First-principles data

Task: estimate the PBE result for w-boron nitride [P6₃mc] (-2.4% equibiaxial strain in (0001)).
Answer: lowest zone-center optical phonon frequency (negative if imaginary) 476.0 cm⁻¹

Task: estimate the PBE result for hexagonal zinc telluride [P6₃mc].
Answer: lowest zone-center optical phonon frequency (negative if imaginary) 43.04 cm⁻¹

Q: What does MACE-MPA-0 (machine-learned potential) give for CuZn3SbO6 [R-3c]?
A: The lowest zone-center optical phonon frequency (negative if imaginary) is -117.5 cm⁻¹.

Task: estimate the PBE result for ordered Ge₀.₇₅Si₀.₂₅ [R3m] (+1.2% equibiaxial strain in (11-20)).
Answer: lowest zone-center optical phonon frequency (negative if imaginary) 70.37 cm⁻¹